First-principles data

Within r2SCAN ΔSCF on r2SCAN+rVV10 geometries, a W atom (in Cl4W; bonded to 4 Cl, and to O and 2 Ru of the surface) of reacted WCl6 (split into Cl4W (on O and Ru) and 2 × Cl (on Ru)) on Ru(0001), with a quarter layer of O in hcp hollows (2×2) (coverage 0.99 per nm²) (remark: not checked against measurements; other products may be lower; less sure for a transition metal in a compound) is found to have a W 4f7/2 BE shift from W with 6 bonded Cl neighbors in WCl$_6$ vapor (WF of the adsorbate-free surface added) of -5.08 eV, a W 4f7/2 binding-energy shift excluding final-state relaxation, with the pre-adsorption surface work function added (reference: W bonded to 6 Cl in gas-phase WCl$_6$) of -2.31 eV and a final-state (FS) term of the W 4f7/2 CLS (ref. W bound to 6 Cl in WCl$_6$ gas, adsorbate-free surface WF added) of -2.77 eV.
A C atom (in C8H23HfN4; bonded to 3 H and N; one of 7 alike) of reacted Hf(NMe2)4 (split into C8H23HfN4 (on C) and H (on C)) on clean diamond(100)-(2×1) surface with symmetric dimers (adsorbate coverage of 0.99 per nm²) was studied in HSE06 ΔSCF on r2SCAN+rVV10 geometries (remark: its lab check passed, but had no case like this; other products may be lower), where its E$_B$(C 1s) (adsorbate-free surface E$_{vac}$ = 0, calibrated to one experimental line) equals 291.02 eV and its XPS chemical shift of C 1s from the substrate component equals 0.02 eV.
A freestanding 0.66-nm-thick (0001)-oriented thin film of tantalum disilicide (TaSi$_2$) in P6$_2$22 (3-layer slab) was studied in PBEsol on rescaled r2SCAN geometries (remark: this method missed its lab check on elements' work functions), where its electron work function equals 4.28 eV.
Within r2SCAN on HSE06 geometries, a substitutional beryllium impurity at the gallium site complexed with a substitutional fluorine impurity at the oxygen site in monoclinic gallium sesquioxide (charge +1, spin 1/2, on the Ga site with 4 O at a mean 1.84 Å and the O site with 3 Ga at a mean 1.91 Å, about C1 symmetry, nucleus: Be with 3 O at 1.59 to 1.74 Å and 1 F at 1.71 Å, part of the defect, 1.74 Å from the atom with the most spin) is found to have a ⁹Be isotropic hyperfine interaction constant a of 2.63 MHz, a dipolar hyperfine coupling constant T of ⁹Be (A∥ = a$_{iso}$ + 2T) of -1.05 MHz, an e²qQ/h (⁹Be) of -0.87 MHz and a local spin population from Voronoi analysis of -0.006 electrons.
Within RPBE//rev-vdW-DF2, Ti(N(CH3)2)Cl adsorbed on Si/Ti-terminated C54-TiSi2(131) (axes a < b < c) (remark: the same calculation in rev-vdW-DF2 missed its lab check) is found to have an energy of formation from Ti(s), CH$_4$(g), NH$_3$(g), HCl(g) and H$_2$(g) of -1.27 eV.
the aqueous cleavage of the Si-Si bond of SiH(OH)2-SiH3 (a cluster model of silicon) by HF2⁻ with NH4⁺ (3 further explicit waters, etchant at 1 mol/L, its parts already together, associative path) was studied in LC-ωPBE-D3(BJ)/SMD//B3LYP-D4 (remark: this method missed its lab check; the change with temperature is unreliable), where its log₁₀(k$_{TST}$/s⁻¹) per bond (80 °C, [preassociated etchant] = 1 M) equals -0.2.
Within harmonic transition-state theory on optB88-vdW//rev-vdW-DF2, the reaction NiCp(NO)* → Ni(cyclo[CCHCHCHCH])(NO)* + H* on Ni-terminated δ-Ni2Si(100) (axes b < a < c) precovered with 7.6 H per nm² (1.05 nm² cell) (remark: the same calculation in rev-vdW-DF2 missed its lab check on clean surfaces' barriers; the barrier may be too high, as the path starts above the reactants' lowest state; the layer rearranges into a higher form than its reference, and a lower one may exist; may be too fast, as any rise to the separated fragments isn't counted) is found to have a common logarithm of the reaction probability per surface collision from the gas phase at 300 °C, layer blocking not included of 0.0.
Within harmonic transition-state theory on optB88-vdW//rev-vdW-DF2, the reaction Ti(N(CH3)2)3(NH3)(Cp)* → Ti(N(CH3)2)3(Cp)* + NH3* on N/Ti-terminated TiN(100) (remark: the same calculation in rev-vdW-DF2 missed its lab check on barriers; only an estimate, as no saddle converged) is found to have a log10 of the backward rate constant in site⁻¹ s⁻¹ at 300 °C and unit coverages of 7.9.
Within r2SCAN with half a core hole, an O atom (neighbours Ga at 1.98 Å (which has 6 O), In at 2.10 Å (6 O), In at 2.14 Å (6 O)) in In-Ga-O in the amorphous phase (In:Ga at. ratio 2:1) (pristine, quenched model 2, 1 eV broadening, energies calibrated against the measured ZnO peak) (remark: not checked against measurements; a learned potential made the glass) is found to have an absolute height of the 1st of 4 peaks in the oxygen K-edge absorption spectrum of 0.90 Mb, an absolute height of the 2nd of 4 peaks in the oxygen K-edge absorption spectrum of 1.15 Mb, an O K-edge XANES peak cross-section (peak 3 of 4) of 0.81 Mb and an O K-edge absorption cross section at the 4th of 4 peaks of 0.46 Mb.
The band of the Ge-H stretch of GeH bonded to Ge and two Si (one mode per cell) at the reacting site after the step NH3(g) → NH2* + H* (at the two atoms of one dimer (bare Ge and bare Ge)) on (001) face of silicon (2×1 structure, rest of the surface covered with H) (2.4 nm² supercell) was studied in r2SCAN+rVV10 (remark: not checked against measurements; the product may have lower forms), where its IR band intensity per simulation cell (electric field along the surface normal) equals 23 km/mol.
Mg impurity in the Σ5 (001) twist GB of fcc Ir (one solute per 0.74 nm² of boundary area) was studied in r2SCAN (remark: only its sign was checked against measurements), where its free-surface minus interface segregation energy per solute atom (Rice-Wang, negative = embrittling), with the solute at its as-cleaved surface site equals -0.41 eV and its ΔW$_{sep}$ per unit area, no solute redistribution after cleavage equals -0.09 J/m2.
A surface Si atom (bonded to 3 N, and to F of the adsorbate; 0.4 Å above the adsorbate-free surface's top heavy atom; one of 2 alike) beside reacted WF6 (split into F4W (on N) and 2 × F (on Si)) on bare β-Si3N4(10-10) (coverage 0.76 per nm²) was studied in PBEsol ΔSCF on r2SCAN+rVV10 geometries (remark: its lab check passed, but had no case like this; other products may be lower), where its E$_B$(Si 2p3/2) (adsorbate-free surface E$_{vac}$ = 0, calibrated to one experimental line) equals 108.25 eV and its XPS chemical shift of Si 2p3/2 from the substrate component equals 0.98 eV.
the polar Pca2₁ phase of Hf$_{0.5}$Zr$_{0.5}$O$_2$ with 18.8 cat.% Ho and compensating vacancies on 4.69% of O sites (stress-free, Hf$_{13}$Zr$_{13}$Ho$_6$O$_{61}$ SQS supercell, one configuration) was studied in r2SCAN (remark: not checked against measurements; the polar phase is strongly distorted; a more distorted form of the stress-free polar phase is lower), where its a lattice parameter equals 5.252 Å, its cell parameter b equals 5.137 Å and its lattice parameter c equals 5.147 Å.
Within r2SCAN, an O atom (bonded to 1 In and 2 Ga; 2.65 Å from the defect) at an O vacancy holding two H (charge 0; as two H on metals; the missing O was bonded to 3 Ga; nearest metals Ga at 1.9 Å, Ga at 2.3 Å, Ga at 2.7 Å, Ga at 3.0 Å and Ga at 3.3 Å) in In-Ga-O in the amorphous phase (In:Ga at. ratio 1:2) (remark: not checked against measurements; a learned potential made the glass; includes a lasting rearrangement of the glass; with the core hole its sign may differ) is found to have an O 1s XPS binding energy shift (initial-state approximation) referenced to the mean of all O sites in the defect-free film of -0.20 eV and an O 1s binding energy shift without final-state effects, relative to the same atom in the absence of the defect of -0.35 eV.
A Co atom (bonded to 7 C, and to Ga of the surface) of intact adsorbed CoCp(CO)2 on clean GaAs(110) (adsorbate coverage of 0.74 per nm²) was studied in r2SCAN on r2SCAN+rVV10 geometries, where its Bader atomic charge q(Co) in the electronic ground state equals 0.53 e.
Within r2SCAN+rVV10//rev-vdW-DF2, the reaction MoCp2Cl2* + H* → MoCpCl2* + CpH* on Mo(110) precovered with 11.4 H per nm² (1.75 nm² surface supercell) (remark: the same calculation in rev-vdW-DF2 missed its lab check on clean surfaces' barriers; an adsorbed state may be short-lived; only an estimate, as no saddle converged) is found to have an E$_{act}$ vs. separately adsorbed reactants of 0.97 eV.
Within r2SCAN, an interstitial Ni atom in low-density a-SiO$_2$ (net charge +1, mean of per-cell minimum-energy sites) (remark: this method missed its lab check; the glass is a bond-switching model) is found to have a separation of the nickel atom from its closest neighbor of 2.02 Å.
Within HSE06 on r2SCAN geometries, an In atom (bonded to 5 O; 3.48 Å from the defect) at an O vacancy (charge 0; the missing O was bonded to 1 In and 2 Ga; nearest metals In at 1.5 Å, Ga at 1.6 Å, Ga at 2.4 Å, Zn at 2.7 Å and In at 3.4 Å) in amorphous oxide with a metal composition of In:Ga:Zn = 3:1:1 (remark: such values missed their lab check, which had only other elements; a learned potential made the glass) is found to have a ¹¹⁵In NQCC (C_Q) of -249 MHz.
A substitutional gallium impurity at the aluminum site complexed with a substitutional zinc impurity at the aluminum site in corundum (aluminum(III) oxide) (charge -1, atom: Zn with 6 O at 1.94 to 2.19 Å, part of the defect) was studied in PBEsol ΔSCF on r2SCAN geometries (remark: such values missed their lab check, which had only other elements), where its Zn 2p core-level binding energy shift relative to substitutional Zn on the Al site in charge state -1 equals 0.00 eV.
Within HISS, a substitutional phosphorus impurity at the silicon site complexed with a substitutional tin impurity at the silicon site in alpha-quartz silicon(IV) oxide (total magnetization (μB): 0 for q = +1, 1 for q = 0) (remark: other motions may carry the capture; one vibration describes it poorly; such barriers missed their lab check, and real ones can be far lower) is found to have an electron capture barrier from Marcus theory (initial charge state +1) of 0.14 eV.
Within r2SCAN+rVV10 on rev-vdW-DF2 geometries, an ordered monolayer of the carboxylic acid C8H8O2 (R-COOH → RCOO* + H*, R = benzyl, H* on a surface anion) on clean rutile SnO$_2$(110) slab (grafting density 2.33 molecules/nm², 1 per simulation cell) (remark: this kind of calculation missed its lab check; sensitive to the slab's thickness; such changes were mostly too negative) is found to have a surface-dipole contribution to the work function change on coating (vacuum-level step, no band bending) of -2.26 eV.
Within r2SCAN, a substitutional magnesium impurity at the hafnium site complexed with the copper interstitial in monoclinic hafnium(IV) oxide (charge -3, atom: Mg with 7 O at 2.08 to 2.55 Å and 1 Cu at 2.53 Å, part of the defect) is found to have a ground-state q$_{Bader}$(Mg) of 1.70 e.
an extra iridium atom in CH$_2$-bridged organosilicate glass (SiCOH) with a CH$_2$ bridge fraction of 0.25 (q = +1, cell-to-cell mean) was studied in DD-PBE0 on r2SCAN geometries (remark: not checked against measurements; the glass is a bond-switching model; a saddle is unconfirmed; a lower path may be missing), where its barrier for 10 Å migration out of its deepest site equals 3.66 eV.
Within LAK on r2SCAN geometries, an H atom (neighbours Zn at 1.66 Å (which has 4 O), In at 1.93 Å (5 O); nearest O at 2.39 and 2.48 Å) at an O vacancy with one H 3.0 Å away (charge -1; as H on metal; the missing O was bonded to 1 In, 1 Ga and 1 Zn; the metals nearest to the vacant site are Zn at 1.6 Å, In at 2.0 Å, Ga at 2.5 Å, Zn at 3.1 Å and Zn at 3.5 Å) in amorphous InGaZnO$_4$ cooled from the melt at 270 K/ps (remark: such values missed their lab check, which had only other elements; a learned potential made the glass; it may ionize in a larger cell; metals trap two of the electrons, and in HSE06 such forms are almost never as stable as charge +1; includes a lasting rearrangement of the glass) is found to have a ²H quadrupole coupling constant C_Q of -0.040 MHz and an EFG tensor asymmetry of 0.59.
Within ωB97M-V//r2SCAN+rVV10, the etch reaction LiF(s) + Hacnac(g) → Li(acnac)(g) + HF(g) (acnac = 4-iminopent-2-en-2-olate) of bulk LiF in Fm-3m (remark: only r2SCAN+rVV10 has a lab check's verdict) is found to have an overall reaction energy, normalised to the number of atoms removed of 2.61 eV.
a wurtzite AlN(0001) thin-film capacitor with its top and bottom W(110) electrodes shorted together (8 cation planes thick, bcc W strained to fit the film, abrupt single-domain model, polarized from bottom to top, with one N vacancy in the outermost layer at the bottom interface, one per 42 Å², neutral cell, planes counted from the interface that the polarization points away from) was studied in r2SCAN+rVV10 (remark: not checked against measurements), where its Fermi-level-referenced band shift from the defect at cation plane 7 equals -0.01 eV and its Fermi-level-referenced band shift from the defect at cation plane 8 equals 0.01 eV.
An As atom (bonded to 3 Pd of the surface) of reacted AsH3 (split into As (on Pd) and 3 × H (on Pd)) on adsorbate-free Pd (111) facet (adsorbate coverage of 0.95 per nm²) was studied in r2SCAN+rVV10 (remark: other products may be lower), where its shortest As–Pd bond length to the surface equals 2.32 Å, its d$_{max}$(As–Pd_surf) equals 2.35 Å and its Δz above the uppermost heavy atom of the adsorbate-free surface equals 1.7 Å.
the splitting of the Zn(OH)(H$_2$O)$_2$-OGa(OH)$_2$(H$_2$O) cluster at its Zn-O linkage by HF$_2$⁻ in aqueous medium (model for IGZO, ITO and other In, Ga, Zn or Sn oxides) (1 M etchant, 3 more waters treated explicitly, bond from the metal to the incoming group forms first) was studied in r2SCAN-D4/SMD//B3LYP-D4 (remark: this method missed its lab check; includes the metal's uptake of water; the metal may hold too few waters; forms with a further bridge, which can be much lower, were left out), where its ΔG of the reactant complex vs. separated reactants (25 °C) equals -31.6 kJ mol⁻¹, its G(first intermediate) − G(separated reactants) at 25 °C (intermediate with the bond intact and a new non-water group on the metal) equals -38.3 kJ mol⁻¹, its Gibbs free energy of TS2 (Zn–F bond formation) relative to the separated reactants at 25 °C equals -24.6 kJ mol⁻¹ and its ΔG of the second intermediate vs. separated reactants (bond intact, new ligand other than H2O on the metal, 25 °C) equals -42.3 kJ mol⁻¹.
Within LAK on r2SCAN geometries, a Ga atom (bonded to 4 O; 3.15 Å from the defect) at an O vacancy (charge 0; the missing O was bonded to 2 Ga and 1 Zn; nearest metals Ga at 1.4 Å, Ga at 1.7 Å, Zn at 2.3 Å, Ga at 3.1 Å and Ga at 3.1 Å) in Ga-Zn-O in the amorphous phase (Ga:Zn at. ratio 2:1) (remark: such values missed their lab check; a learned potential made the glass) is found to have a ⁷¹Ga quadrupole coupling constant (C_Q) of 13.0 MHz.
Within HISS, near-interface N_O plus H in an a-HfO$_2$/a-In$_2$O$_3$ stack (0.6 Å from interface 1 on the amorphous In$_2$O$_3$ side) (remark: one site in one model; a metastable level in HSE06; the glass itself may hold the carrier; the passivant doesn't stay bonded at the defect; its depth differs with its charge; the same calculation in HSE06 missed its lab check) is found to have a Fermi level above the amorphous In$_2$O$_3$ VBM at which charge states +1 and 0 have equal formation energy of 2.11 eV.
Within r2SCAN on HSE06 geometries, a substitutional aluminum impurity at the magnesium site complexed with a substitutional titanium impurity at the magnesium site in periclase (magnesium monoxide) (charge +1, spin 1, about C2v symmetry, nucleus: O with 5 Mg at 2.08 to 2.12 Å and 1 Ti at 2.14 Å, 2.14 Å from the atom with the most spin, mean of 2 alike) is found to have a local spin population from Voronoi analysis of 0.036 electrons.
Within r2SCAN+rVV10, the reaction NH2* → NH* + H* (decomposition of an adsorbed fragment; the group's H moves to a surface Ge atom that is three or more bonds from its site, and its N atom bonds to a surface Ge atom that is bonded to its site) at the two atoms of one dimer (Ge-NH2 and Ge-H) on otherwise adsorbate-free Ge(001)-(2×1) (surface cell area 2.56 nm²) is found to have a r(H-Ge), bond formed, in the product geometry of 1.54 Å and a r(N-Ge), bond formed, in the product geometry of 1.85 Å.